Computed values

At the PBEsol ΔSCF on r2SCAN+rVV10 geometries level, a surface Co atom (bonded to H and 9 Co, and to C of the adsorbate; 0.1 Å above the adsorbate-free surface's top heavy atom) beside reacted RuCp2 (split into C10H9Ru (on Co) and H (on Co)) on uncovered (0001) face of cobalt (adsorbed at a surface density of 1.19 × 10¹⁴ per cm²) (remark: its lab check passed, but had no case like this; other products may be lower; about the mean of a spin-split line) shows a Co 2p3/2 relative binding energy (substrate line set to zero) of -0.22 eV.
According to PBEsol ΔSCF on r2SCAN+rVV10 geometries, a surface Co atom (bonded to H and 7 Si; 0.5 Å below the adsorbate-free surface's top heavy atom) beside reacted SiH3(NMe2) (split into C2H8NSi (on Co and Si) and H (on Co and Si)) on bare CoSi2(111), ending in a Si-Co-Si trilayer (coverage 0.91 per nm²) (remark: its lab check passed, but had no case like this; other products may be lower) has a Co 2p3/2 relative binding energy (substrate line set to zero) of -0.10 eV.